Calculated properties

Formula & Case & Method & Remark & Result \\
\hline
Cl interstitial in an amorphous In-Zn mixed oxide (In:Zn = 5:1 by moles of metal) & at a site where it rests at charge -1 as a chloride ion, with Cl bonded to Zn at 2.41 Å, Zn at 2.42 Å, In at 2.83 Å, Fermi level at the conduction band minimum, against ½Cl2 & HSE06 (relaxed in HSE06) & a learned potential made the glass; not checked against measurements; one site in one model & ΔEf (charge -1) -0.85 eV \\
substitutional F at the O site in amorphous InGaZnO4 quenched at 270 K/ps & at an O site originally bonded to Zn at 1.87 Å, Zn at 1.98 Å, In at 2.08 Å, In at 2.22 Å, Fermi level at the conduction band minimum, against ½F2 and ½O2 & HSE06 & a learned potential made the glass; not checked against measurements; one site in one model & ΔEf (charge +1) -0.50 eV \\
nitrogen substituting for oxygen in amorphous indium gallium zinc oxide (In:Ga:Zn = 1:3:2) & at an O site originally bonded to Ga at 1.85 Å, Ga at 1.87 Å, Ga at 1.89 Å, Fermi level at the conduction band minimum, against ½N2 and ½O2 & DD-PBE0 & a learned potential made the glass; not checked against measurements, and a related check on crystals missed; one site in one model & ΔEf (charge +1) 6.32 eV; ΔEf (charge -1) 2.58 eV \\
cyclo[C(CH2CH3)(SiH)CHCHCHCH] adsorbed on Si-terminated IrSi(011) (axes b < a < c) & - & rev-vdW-DF2 & this method missed its lab check & formation energy (gas-phase references: CH4, SiH4, H2) 4.65 eV \\
CH3NC(CH2)NCH3 on Si-terminated MnP-type RhSi(011), axes b < a < c & - & r2SCAN+rVV10//rev-vdW-DF2 & the same calculation in rev-vdW-DF2 missed its lab check & formation energy (gas-phase references: CH4, NH3, H2) 4.07 eV \\
Ni(dmap) adsorbed on Ni/Si-terminated NiSi(111) & dmap: 1-dimethylamino-2-propoxide & r2SCAN+rVV10//rev-vdW-DF2 & the same calculation in rev-vdW-DF2 missed its lab check & ΔE_form, energy zero set by solid Ni and CH4, H2O, NH3 and H2 gases 1.80 eV \\
interstitial hydrogen near the interface between amorphous Al2O3 and the underlying amorphous InGaZn4O7 & 4.4 Å into the amorphous InGaZn4O7 from interface 2, bonded to 1 O at charge +1, bonded to 1 In + 1 Zn at charge -1, Fermi level at the VBM of amorphous InGaZn4O7, against H2 molecules & r2SCAN & one site in one model; not checked against measurements & ΔEf, charge state +1 -1.76 eV \\
SiCl2SiCl3 adsorbed on Mo/Si-terminated tetragonal MoSi2(110) & - & rev-vdW-DF2 & this method missed its lab check & formation energy (gas-phase references: HCl, SiH4, H2) -6.29 eV \\
interstitial C near the interface of SiO2 on the polar faces of 4H-SiC & 6.1 Å into the 4H-SiC from interface 2, the C face, (000-1), of 4H-SiC against SiO2, bonded to 1 C + 2 Si at charge +2, bonded to 4 Si at charge -2, Fermi level at the VBM of 4H-SiC, against graphite & HSE06 & one site in one model; the defect moves or rebonds away from this site; not checked against measurements & ΔEf, charge state -2 11.69 eV \\
CCN adsorbed on Al-terminated γ-TiAl(110) & - & r2SCAN+rVV10//rev-vdW-DF2 & the same calculation in rev-vdW-DF2 missed its lab check; the slab's lower magnetic state isn't used & formation energy (gas-phase references: CH4, NH3, H2) 2.87 eV \\
SiHCl2 adsorbed on the Cl-precovered (8.5 nm⁻²), Co/Si-terminated CoSi(100) surface & 1.17 nm² cell & RPBE//rev-vdW-DF2 & the same calculation in rev-vdW-DF2 missed its lab check on clean surfaces; the surface itself rearranges; the layer rearranges into a higher form than its reference, and a lower one may exist & formation energy (gas-phase references: HCl, SiH4, H2) 0.89 eV; adsorption energy relative to that on the clean surface (positive = destabilized) 2.90 eV \\
SiHCl adsorbed on CsCl-type RuSi(110) with Ru/Si termination & - & RPBE//rev-vdW-DF2 & the same calculation in rev-vdW-DF2 missed its lab check & formation energy (gas-phase references: SiH4, HCl, H2) -1.17 eV \\
interstitial O in amorphous In-Ga oxide (In:Ga = 1:2) & at a site where it rests at charge 0 as a peroxide ion, with O bonded to Ga at 1.88 Å, Ga at 2.12 Å, and O bonded to Ga at 2.00 Å, Ga at 2.01 Å, Fermi level at the conduction band minimum, against ½O2 & HSE06 & a learned potential made the glass; not checked against measurements, and a related check on crystals missed; one site in one model & ΔEf (charge 0) 1.08 eV \\
interstitial H in amorphous In-Ga-Zn-O with an In:Ga:Zn atomic ratio of 2:3:1 & mean over 3 sites with 1 In + 2 Ga around the hydroxyl's O, Fermi level at the conduction band minimum, against ½H2 & HSE06 & a learned potential made the glass; not checked against measurements & ΔEf (charge +1) -0.61 eV \\
interstitial O in amorphous In-Ga-Zn-O with an In:Ga:Zn atomic ratio of 3:1:2 & at a site where it rests at charge 0 as a peroxide ion, with O bonded to Zn at 2.02 Å, and O bonded to Zn at 1.93 Å, Ga at 1.98 Å, In at 2.39 Å, Fermi level at the conduction band minimum, against ½O2 & HSE06 & a learned potential made the glass; not checked against measurements, and a related check on crystals missed; a single hole may be bound too weakly; one site in one model & ΔEf (charge -1) 0.79 eV \\
vacant O site near the boundary between non-crystalline SiO2 and non-crystalline InGaZnO4 (model 2) & 4.2 Å into the amorphous InGaZnO4 from interface 1, at a site bonded to 3 Ga, Fermi level at the VBM of amorphous InGaZnO4, against O2 molecules & HSE06 & one site in one model; includes a wider rearrangement of the stack; not converged with the cell's size; a lower structure may be missing; not checked against measurements & ΔEf, charge state +2 -1.04 eV \\